First-principles data

According to DFT-LDA, a two-dimensional (2D) nanosheet of S2 Sn1 has an electron affinity of 5.51 eV.
At the LDA+SOC level, a two-dimensional (2D) nanosheet of Sb1 Sc1 Se2 Te1 (remark: doubtful) shows an electron affinity of 4.48 eV.
According to r2SCAN meta-GGA, a two-dimensional (2D) nanosheet of S2 Ti1 (180°-twisted bilayer, S-on-Ti stacking) (remark: doubtful) has an electron affinity of 5.88 eV.
According to PBEsol+D3, a two-dimensional (2D) nanosheet of Ga1 In1 S1 Se1 (180°-twisted bilayer, Se-on-Ga stacking) has an electron affinity of 4.55 eV.
At the HSE03 level, a sheet of InS (two layers, turned 180°, S over a hollow) shows an electron affinity of 4.40 eV.
At the r²SCAN+rVV10 level, a two-dimensional (2D) nanosheet of In1 Se1 shows an electron affinity of 4.22 eV.
According to r2SCAN meta-GGA, a sheet of InTe (two layers, parallel, Te over Te) has an electron affinity of 3.83 eV.
At the DFT-LDA level, a two-dimensional (2D) nanosheet of Pt1 S2 (parallel-stacked bilayer, S on top of S) shows an electron affinity of 5.00 eV.
According to HSE06@PBE, a two-dimensional (2D) nanosheet of Mo1 Te2 (bilayer, 0° twist, Te at the hollow site) (remark: doubtful) has an electron affinity of 3.47 eV.
According to r2SCAN meta-GGA, a sheet of MoSeTe (two layers, parallel, Te over Se) (remark: doubtful) has an electron affinity of 4.89 eV.
According to PBE+D3(BJ), a sheet of PtSSe (two layers, turned 180°, Se over Se) (remark: doubtful) has an electron affinity of 5.19 eV.
At the PW91 level, a two-dimensional (2D) nanosheet of Al2 S1 Se1 (remark: doubtful) shows an electron affinity of 4.03 eV.
At the rev-vdW-DF2 level, a two-dimensional (2D) nanosheet of Ga1 In1 Se1 Te1 (180°-twisted bilayer, Se-on-Te stacking) (remark: doubtful: the differences between the cells may be largely numerical noise or rounding) shows an electron affinity of 4.75 eV.
According to HSEsol, a two-dimensional (2D) nanosheet of Ga2 S1 Se1 (bilayer, one layer rotated by 180°, S at the hollow site) (remark: doubtful) has an electron affinity of 3.56 eV.
According to DFT-LDA, a two-dimensional (2D) nanosheet of O2 W1 (bilayer, one layer rotated by 180°, O at the hollow site) has an electron affinity of 5.35 eV.
At the DFT-LDA level, a two-dimensional (2D) nanosheet of Se1 Te1 W1 (bilayer, one layer rotated by 180°, Se at the hollow site) (remark: doubtful) shows an electron affinity of 3.45 eV.